Computed values

formula  space group  theory  softest optical mode frequency at q = 0 (negative if unstable) [cm-1]  average lattice thermal conductivity at 300 K [W m⁻¹ K⁻¹]  κ_l,avg (300 K, no isotope scattering) [W m⁻¹ K⁻¹]
Ca6TiO8  No. 225  r2SCAN  130.9  8.402  8.477